formula & space group & functional & result \\
\hline
Pr5Si3 & I4/mcm, no. 140 & r2SCAN & average Bader charge of Pr 1.08 e; average Bader charge of Si -1.80 e \\
Ba2Au3In5 & Ibam, no. 72 & r2SCAN & average Bader charge of Ba 1.31 e; average Bader charge of Au -1.08 e; average Bader charge of In 0.13 e \\
SnGe & P63mc & r2SCAN & average Bader charge of Sn 0.38 e; average Bader charge of Ge -0.38 e \\
cubic TiS2 & Fd-3m & r2SCAN & average Bader charge of Ti 1.87 e; average Bader charge of S -0.93 e \\
HfNi4Pd & F-43m & r2SCAN & average Bader charge of Hf 1.79 e; average Bader charge of Ni -0.30 e; average Bader charge of Pd -0.58 e \\
CaY3Pt8 & P3m1 & r2SCAN & average Bader charge of Ca 1.38 e; average Bader charge of Y 1.78 e; average Bader charge of Pt -0.84 e \\
La6SnP4 & Cmcm, no. 63 & r2SCAN+rVV10 & average Bader charge of La 1.51 e; average Bader charge of Sn -1.86 e; average Bader charge of P -1.80 e \\
Pd8Si2Se & C2/m, no. 12 & r2SCAN & average Bader charge of Pd -0.22 e; average Bader charge of Si 1.00 e; average Bader charge of Se -0.22 e \\
TiMoCr4 & F-43m, no. 216 & r2SCAN & average Bader charge of Ti 1.37 e; average Bader charge of Mo -0.16 e; average Bader charge of Cr -0.30 e \\
Ca3Ni2Sn2 & Pbcm, no. 57 & r2SCAN & average Bader charge of Ca 1.33 e; average Bader charge of Ni -0.80 e; average Bader charge of Sn -1.20 e \\
Ba5Cr5O14 & C2/m, no. 12 & r2SCAN+U & average Bader charge of Ba 1.61 e; average Bader charge of Cr 1.91 e; average Bader charge of O -1.25 e \\
Ni13Cu3 & Amm2 & r2SCAN & average Bader charge of Ni -0.01 e; average Bader charge of Cu 0.03 e \\
La2PdAgAs2O2 & P-4m2, no. 115 & r2SCAN & average Bader charge of La 2.01 e; average Bader charge of Pd -0.23 e; average Bader charge of Ag 0.02 e; average Bader charge of As -0.55 e; average Bader charge of O -1.35 e \\
Nb14VW & P4/mmm & r2SCAN & average Bader charge of Nb 0.06 e; average Bader charge of V 0.21 e; average Bader charge of W -1.00 e \\
Ba2ScPaS6 & P21/c, no. 14 & r2SCAN+rVV10 & average Bader charge of Ba 1.53 e; average Bader charge of Sc 1.88 e; average Bader charge of Pa 2.34 e; average Bader charge of S -1.21 e \\
Ca2Mo3O8 & P63mc & r2SCAN+U & average Bader charge of Ca 1.61 e; average Bader charge of Mo 2.31 e; average Bader charge of O -1.27 e \\
VMn3Pd12 & P4/mmm, no. 123 & r2SCAN & average Bader charge of V 1.30 e; average Bader charge of Mn 0.96 e; average Bader charge of Pd -0.35 e \\
CrFe2As6 & P2/m, no. 10 & r2SCAN & average Bader charge of Cr 0.91 e; average Bader charge of Fe 0.37 e; average Bader charge of As -0.28 e \\
CaY5Ag4 & P4/mmm, no. 123 & r2SCAN & average Bader charge of Ca 1.10 e; average Bader charge of Y 1.18 e; average Bader charge of Ag -1.76 e \\
CoAl2Br8 & C2/m & r2SCAN+U+rVV10 & average Bader charge of Co 1.14 e; average Bader charge of Al 2.36 e; average Bader charge of Br -0.73 e \\
Ba2Sr6Cu5Co3O24 & P2, no. 3 & r2SCAN+U & average Bader charge of Ba 1.58 e; average Bader charge of Sr 1.64 e; average Bader charge of Cu 1.42 e; average Bader charge of Co 1.78 e; average Bader charge of O -1.06 e \\
ZrTiIr2As2 & Pm & r2SCAN & average Bader charge of Zr 1.73 e; average Bader charge of Ti 1.54 e; average Bader charge of Ir -1.27 e; average Bader charge of As -0.37 e \\
alpha-RbN3 & - & r2SCAN & average Bader charge of Rb 0.87 e; average Bader charge of N -0.29 e \\
Pd5HgAs & P4/mmm, no. 123 & r2SCAN & average Bader charge of Pd -0.07 e; average Bader charge of Hg 0.12 e; average Bader charge of As 0.23 e \\